DFT results

baddeleyite (ZrO2), complex formed by a Mg substitutional on Zr and a Cl substitutional on O, charge -2, spin 1/2, on the O site with 3 Zr at a mean 2.09 Å, about C1 symmetry, nucleus: Zr with 7 O at 2.07 to 2.27 Å, 3.18 Å from the atom with the most spin / PBEsol on HSE06 geometries (remark: hardly checked against measurements for such a metal; the orbital term is left out, and may be large; the isotropic part lacks core polarization) / axial ⁹¹Zr hyperfine coupling b (A∥ = a + 2b) -6.54 MHz
ferroelectric orthorhombic HfO2, complex formed by a Zr substitutional on Hf and a C substitutional on O, charge +1, spin 1/2, on the O site with 4 Hf at a mean 2.18 Å, about C1 symmetry, nucleus: Zr with 7 O at 1.97 to 2.80 Å and 1 C at 2.25 Å, part of the defect, 2.25 Å from the atom with the most spin / DD-PBE0 on HSE06 geometries (remark: the electron may be partly the host's own; the isotropic part lacks core polarization) / axial ⁹¹Zr hyperfine coupling b (A∥ = a + 2b) -0.48 MHz
wurtzite AlN (space group P63mc), Ga on Al's site next to Zr on Al's site, charge 0, spin 1/2, about Cs symmetry, nucleus: Zr with 5 N at 2.06 to 2.72 Å, part of the defect and with the most spin / HSE06 hybrid DFT (remark: hardly checked against measurements for such a metal; the orbital term is left out, and may be large; the isotropic part lacks core polarization) / axial ⁹¹Zr hyperfine coupling b (A∥ = a + 2b) 18.1 MHz
ordered Hf0.5Zr0.5O2 (space group Pc, No. 7), complex formed by an O-site vacancy and a La substitutional on Hf, polar orthorhombic phase, Hf and Zr in alternate (001) planes, charge -2, spin 1/2, on the O site with 2 Hf and 1 Zr at a mean 2.11 Å, about C1 symmetry, nucleus: Zr with 7 O at 2.04 to 2.33 Å, 6.19 Å from the atom with the most spin / r2SCAN on HSE06 geometries (remark: hardly checked against measurements for such a metal; the orbital term is left out, and may be large; the isotropic part lacks core polarization; in a test radical the isotropic part was over 25% off the all-electron value) / axial ⁹¹Zr hyperfine coupling b (A∥ = a + 2b) -3.59 MHz
zircon (ZrSiO4), complex formed by a P substitutional on Si and a N substitutional on O, charge -1, spin 1/2, about C1 symmetry, nucleus: Zr with 8 O at 2.20 to 2.32 Å, with the most spin / PBEsol on HSE06 geometries (remark: hardly checked against measurements for such a metal; this charge is never the stable one; the orbital term is left out, and may be large; the isotropic part lacks core polarization) / axial ⁹¹Zr hyperfine coupling b (A∥ = a + 2b) 17.9 MHz
hexagonal La2O3 (space group P-3m1), Zr on La's site next to a vacancy of O, charge 0, spin 1/2, on the O site with 4 La at a mean 2.39 Å, about Cs symmetry, nucleus: Zr with 4 O at 2.06 to 2.24 Å, part of the defect and with the most spin / HSE06 hybrid DFT (remark: hardly checked against measurements for such a metal; this charge is never the stable one; the isotropic part lacks core polarization) / axial ⁹¹Zr hyperfine coupling b (A∥ = a + 2b) -4.40 MHz
cubic In2O3, complex formed by an In-site vacancy and a Zr substitutional on In, charge -1, spin 1/2, on the In site with 6 O at a mean 2.18 Å and the In site with 6 O at a mean 2.19 Å, about C1 symmetry, nucleus: Zr with 6 O at 1.97 to 2.26 Å, part of the defect, 5.37 Å from the atom with the most spin / DD-PBE0 on HSE06 geometries (remark: this charge is never the stable one; the isotropic part lacks core polarization) / axial ⁹¹Zr hyperfine coupling b (A∥ = a + 2b) -0.04 MHz
α-Al2O3 (space group R-3c, No. 167), complex formed by a Zr substitutional on Al and a Zn substitutional on Al, charge +1, spin 1/2, about C1 symmetry, nucleus: Zr with 6 O at 1.96 to 2.19 Å, part of the defect, 4.28 Å from the atom with the most spin / DD-PBE0 on HSE06 geometries (remark: the isotropic part lacks core polarization) / axial ⁹¹Zr hyperfine coupling b (A∥ = a + 2b) -0.22 MHz